Computed values

Formula  Space group  Case  Functional  Remark  Result
Ca₂PtAs₂  C2/m  (001) slab, d_slab = 9.6 Å  PET-OMat-S (machine-learned potential)  -  surface energy 0.5 J/m2
Sr₂As  I4/mmm  neutral strontium monovacancy (V_{Sr}) (8-fold site), 30-atom host supercell, As-rich regime  DFT-LDA  doubtful: it includes the strain energy of another functional's geometry  formation energy -1.2 eV
Zr₄GeC₂As  P-6m2  (11-20) slab, d_slab = 6.7 Å  r2SCAN+D3(BJ)  -  density of states within about 0.2 eV of the Fermi level 0.514 states/eV per atom
strontium trisulfide  P-42₁m  -  r2SCAN+D4  -  hole mass (harmonic mean over directions) 1.280 m_e
LaCuO₃  R-3c  -  MS1  -  density of states within about 0.4 eV of the Fermi level 0.231 states/eV per atom
Ag₃MnF₇  Cm  -  HSE  -  net magnetic moment 0.3 μB/atom
RuWO₅  Pmma  (100) slab, d_slab = 5.8 Å  PBEsol+DMFT  -  calculated band gap 0.0 eV
La₂Au₂Al  P4/mbm  (101) slab, d_slab = 10.8 Å  optB88-vdW  doubtful: it includes the strain energy of another functional's geometry  surface energy 1.3 J/m2
Co₂CuSi₂  P4/mbm  tin dopant on a silicon site (Sn_{Si}), sublattice concentration 1/12  HSE12  -  density of states within about 0.4 eV of the Fermi level 0.192 states/eV per atom
ZrInSn  Cmcm  (001) slab, d_slab = 4.2 Å  HSE  doubtful  density of states within about 0.2 eV of the Fermi level 0.211 states/eV per atom
W₂Co₃Pt₄  C2/m  -  HSE  doubtful: the cell isn't fully relaxed  formation energy -0.3 eV/atom
LaMnFeSi₂  I-4m2  (100) slab, d_slab = 4.0 Å  PET-OMat-S (machine-learned potential)  -  surface energy 1.5 J/m2